DFT results

Within DFT (r2SCAN), Ga7Ag2Sr3 (space group R-3m) is found to have a mean atoms-in-molecules (AIM) charge on Sr of 1.29 e, a mean atoms-in-molecules (AIM) charge on Ag of -0.49 e and a mean atoms-in-molecules (AIM) charge on Ga of -0.41 e. Within r2SCAN+U, NiGd2BaO5 (space group Immm) is found to have an electron effective mass along c of 0.61 m_0, an electron effective mass along the b axis of 1.0 m_0 and an effective mass of electrons along the crystallographic a axis of 1.2 m_0.